DFT results

CaSbAsO$_6$ [P312, No. 149]
functional: r2SCAN+D3(BJ)
volume: 12.3 Å³ per atom